r2SCAN + spin-orbit coupling predicts that the manganese platinum sulfide Mn<sub>2</sub>PtS<sub>6</sub> (space group C2/m) has a magnetic anisotropy constant K of 0.13 MJ/m³ and a magnetocrystalline anisotropy energy of 0.069 meV per magnetic atom.

r2SCAN predicts that the cesium osmium tantalum oxide CsOsTaO<sub>6</sub> (space group Imma) has an unsigned quadrupole coupling constant (QCC) of Os of 300 MHz and a highest zero-field quadrupole resonance frequency of the Os nuclei of 155 MHz.

r2SCAN + spin-orbit coupling predicts that the Zr-Ti-In compound ZrTi<sub>2</sub>In<sub>4</sub> (space group I4/mmm) has a μ<sub>orb</sub> of Ti (spins ∥ c) of -0.030 Bohr magnetons and a m<sub>orb</sub>(Ti) for M ∥ a of -0.027 Bohr magnetons.

r2SCAN gives the Sr-Au-Ga compound Sr<sub>2</sub>AuGa<sub>7</sub> (space group P-4m2) a V<sub>zz</sub> at the Au nucleus of -12.8 ×10²¹ V/m² and an electric field gradient asymmetry η at the gold nucleus of 0.00.

r2SCAN predicts that the Ir-Pd-In compound IrPdIn<sub>2</sub> (space group P4/mmm) has a V<sub>zz</sub> at the Ir nucleus of 6.77 ×10²¹ V/m², an electric field gradient asymmetry η at the iridium nucleus of 0.00, an unsigned quadrupole coupling constant (QCC) of Ir of 134 MHz and a highest zero-field quadrupole resonance frequency of the Ir nuclei of 66.8 MHz.

r2SCAN + spin-orbit coupling predicts that holes in selenious anhydride (SeO<sub>2</sub>) (space group P4<sub>2</sub>/mbc) has a maximum S²σ/τ at 900 K of 38 ×10¹⁰ W/(m K² s).

r2SCAN + spin-orbit coupling gives the Ti-Au-In compound Ti<sub>2</sub>Au<sub>2</sub>In (space group P4/mbm) a magnetic anisotropy constant K of 0.71 MJ/m³ and a magnetocrystalline anisotropy energy of 0.20 meV per magnetic atom.

r2SCAN+U predicts that CoRuF6 (space group R-3) has a r.m.s. amplitude of thermal vibration of Co along the c-axis at T = 298 K of 0.093 Å, a square root of the mean-square displacement (MSD) of Co along an axis normal to c at 298 K of 0.092 Å, a r.m.s. amplitude of thermal vibration of Ru along the c-axis at T = 298 K of 0.079 Å, a square root of the mean-square displacement (MSD) of Ru along an axis normal to c at 298 K of 0.084 Å, a r.m.s. amplitude of thermal vibration of F along the c-axis at T = 298 K of 0.119 Å and a square root of the mean-square displacement (MSD) of F along an axis normal to c at 298 K of 0.115 Å.

r2SCAN + spin-orbit coupling predicts that V4CoIr5 (space group P4/mmm) has a magnetic anisotropy constant K of 0.57 MJ/m³, a magnetocrystalline anisotropy energy of 0.48 meV per magnetic atom, a μ₀H_a of 6.5 T, a magnetic hardness parameter of 3.83 and a theoretical maximum energy product of 10 kJ/m³.

r2SCAN gives La8S (space group P-62m) a V<sub>zz</sub> at the S nucleus of -2.08 ×10²¹ V/m², an unsigned quadrupole coupling constant (QCC) of S of 3.49 MHz and a highest zero-field quadrupole resonance frequency of the S nuclei of 1.74 MHz.

r2SCAN gives the 189Os Mössbauer spectrum of OsTe2 (space group Pnnm) an Os Mössbauer quadrupole coupling constant e²qQ of -7.62 mm/s, a V<sub>zz</sub> at the Os nucleus of -10.7 ×10²¹ V/m² and an electric field gradient asymmetry η at the osmium nucleus of 0.65.

r2SCAN + spin-orbit coupling gives the Mn-Au-Zn compound MnAu<sub>5</sub>Zn<sub>4</sub> (space group P4/mmm) a μ<sub>orb</sub> of Mn (spins ∥ c) of 0.002 Bohr magnetons and a m<sub>orb</sub>(Mn) for M ∥ a of -0.007 Bohr magnetons.

r2SCAN gives the Sr-Au-Zn compound Sr<sub>8</sub>Au<sub>2</sub>Zn (space group C2/m) an unsigned quadrupole coupling constant (QCC) of Zn of 10.9 MHz and a highest zero-field quadrupole resonance frequency of the Zn nuclei of 3.10 MHz.

r2SCAN gives the sodium magnesium iron hydride Na<sub>2</sub>Mg<sub>2</sub>FeH<sub>8</sub> (space group Pbam) (temp. 300 K) a median phonon mean free path for heat conduction of 26 nm and a κ-weighted median phonon relaxation time of 7.3 ps.

r2SCAN + spin-orbit coupling gives Mn2Rh3In (space group Cmmm) a Mn orbital magnetic moment (spin quantization axis along b) of 0.018 Bohr magnetons and a m<sub>orb</sub>(Mn) for M ∥ a of 0.022 Bohr magnetons.

r2SCAN predicts that the Sr-Ag-Au-In compound Sr<sub>2</sub>Ag<sub>3</sub>AuIn<sub>4</sub> (space group P-4m2) has a V<sub>zz</sub> at the Au nucleus of 2.78 ×10²¹ V/m² and an electric field gradient asymmetry η at the gold nucleus of 0.00.